Simulation summary

SiH3 on the Si-terminated (10-12) surface of TaSi2 precovered with 7.9 Br/nm², surface cell area 1.53 nm²; rev-vdW-DF2 (remark: the surface itself rearranges; an adsorbed state may be short-lived; the layer has a lower arrangement that the search missed; may include a further rebuilding of the surface); shortest bond from adsorbate Si to surface Si: 2.40 Å; Si-H bond length within the adsorbate: 1.49 Å
SiH3 adsorbed on Si-terminated tetragonal MoSi2(112) precovered with 9.7 CO per nm², 1.24 nm² cell; rev-vdW-DF2 (remark: the surface itself rearranges; the layer rearranges into a lower form than its reference; an adsorbed state may be short-lived; the layer has a lower arrangement that the search missed; may include a further rebuilding of the surface); shortest bond from adsorbate Si to surface Si: 2.40 Å; longest Si-H bond length within the adsorbate: 1.49 Å
SiH2CH3 adsorbed on Si-terminated C54-TiSi2(111) precovered with 15.4 F per nm², 1.36 nm² cell; rev-vdW-DF2 (remark: the surface itself rearranges; the layer rearranges into a lower form than its reference; the layer has a lower arrangement that the search missed; may include a further rebuilding of the surface); shortest bond from adsorbate Si to surface Si: 2.39 Å; C-H bond length within the adsorbate: 1.10 Å; C-Si bond length within the adsorbate: 1.87 Å; longest Si-H bond length within the adsorbate: 1.50 Å
atomic Si adsorbed on Ni/Si-terminated NiSi(111) precovered with 2.6 Si per nm², 1.16 nm² cell; rev-vdW-DF2; shortest bond from adsorbate Si to surface Si: 2.51 Å; shortest bond from adsorbate Si to surface Ni: 2.51 Å